NbS3-I (P-1), Cr substituting for Nb (site 1 of 2), 1 in 8 by r2SCAN+rVV10 -> net spin moment of the cell 3 μB, largest spin moment on one atom 2.773 μB